GGA-PBEsol gives Co1 Ru1(001) (Cmcm) (9.8 Å film) a work function Φ of 5.16 eV. GGA-PBE gives the (11-20) surface of ZrNbN2 (P-6m2) (6.1 Å film) a work function Φ of 3.74 eV. GGA-PBEsol predicts that the (100) surface of Sc4AlN5 (C2/m) (13.5 Å film) has a work function Φ of 3.26 eV. GGA-PBE predicts that the (001) surface of MnP-type PdGe (Pnma) (6.3 Å film) has a work function Φ of 4.36 eV. LDA+U gives the (100) surface of Th2S3-type Ti2O3 (Pnma) (7.8 Å film) a work function Φ of 4.57 eV. Experiment gives Ti2O3 (R-3c) a work function of 3.9 eV (single crystal, (10-12) face, UHV cleaved). r2SCAN+rVV10 predicts that Ni1 Pt1 Ru2(010) (C2/m) (6.7 Å film) has a work function Φ of 4.80 eV. PW91 predicts that Hf1 N1(101̄0) (P6₃/mmc) (10.9 Å film) has a work function Φ of 3.82 eV. Experimentally, Hf1 N1 (Fm-3m) has a work function of 3.7 eV. GGA-PBE predicts that Hg1 N1 P1 Sn1(112̄0) (P3m1) (5.9 Å film) has a work function Φ of 4.89 eV. GGA-PBEsol predicts that B1 InN(110) (6.6 Å film) has a work function Φ of 4.57 eV. GGA-PBEsol gives a (110)-cut slab of Ga1 Li2 P1 Te1 (about 10 Å thick (on the ordered crystal's own axes), with Ag for the outermost Li) a work function Φ of 4.75 eV. GGA-PBEsol gives Ag1 Cu1 S2(010) (P2₁/c) (9.5 Å film) a work function Φ of 5.56 eV. LDA gives a neutral P vacancy (site 1 of 3) in a sheet of SiP (36-atom cell) a work function Φ of 5.26 eV.